Simulation summary

orthorhombic MgZn2O3 (C222) by PBE -> crystal density 4.566 g cm⁻³, average nearest-neighbor distance 1.991 Å, cell length a 4.627 Å, b 13.88 Å, unit-cell parameter c 4.600 Å